Simulation summary

In5AlAs2Sb4 in Pm, monoclinic
functional: DFT-r2SCAN
mean separation ⟨d⟩ between arsenic and its 4 closest neighbors: 2.671 Å

MnSnSbAsO8 in Cm, monoclinic
functional: DFT-PBE
mean separation ⟨d⟩ between arsenic and its 4 closest neighbors: 1.740 Å
mean separation ⟨d⟩ between antimony and its 4 closest neighbors: 1.915 Å

In4AlAsP3Sb in P1, triclinic
functional: DFT-PBEsol
mean separation ⟨d⟩ between arsenic and its 4 closest neighbors: 2.594 Å

InAlAs2 in Cm, monoclinic
functional: DFT-r2SCAN
mean separation ⟨d⟩ between arsenic and its 4 closest neighbors: 2.552 Å

Al4PSbAs2 in Cm, monoclinic
functional: DFT-PBE
mean separation ⟨d⟩ between arsenic and its 4 closest neighbors: 2.494 Å
mean separation ⟨d⟩ between antimony and its 4 closest neighbors: 2.631 Å

Ga4AlSb3As2 in Imm2
functional: DFT-r2SCAN
mean separation ⟨d⟩ between arsenic and its 4 closest neighbors: 2.491 Å

In2GaAlSb3As in Pmm2
functional: DFT-PBEsol
mean separation ⟨d⟩ between arsenic and its 4 closest neighbors: 2.594 Å

In4Ga2P3As3 in Cm, monoclinic
functional: DFT-PBEsol
mean separation ⟨d⟩ between arsenic and its 4 closest neighbors: 2.575 Å

Zn2AsBr in P2
functional: DFT-PBEsol
mean separation ⟨d⟩ between arsenic and its 4 closest neighbors: 2.407 Å

AlB3Sb2As2 in Cmm2
functional: DFT-PBEsol
mean separation ⟨d⟩ between arsenic and its 4 closest neighbors: 2.218 Å

GaAl5As6 in Pm, monoclinic
functional: DFT-PBEsol
mean separation ⟨d⟩ between arsenic and its 4 closest neighbors: 2.459 Å

Ni2PAsS2 in P21, monoclinic
functional: DFT-PBE
mean separation ⟨d⟩ between arsenic and its 4 closest neighbors: 2.369 Å